LuNpS2 [R-3m] by r2SCAN -> average volume per atom 21 Å³/atom
Ga₇RhTi₈O₂₈ [P1] by r2SCAN -> average volume per atom 13 Å³/atom
NaLaBe₄N₄ [I422] by HSE06 -> average volume per atom 11 Å³/atom
CsCuTeS₇ [C2] by r2SCAN+rVV10 -> average volume per atom 28 Å³/atom